## Ru2P [Pnma]
DFT-PBEsol results
formation energy from the elements: -0.45 eV/atom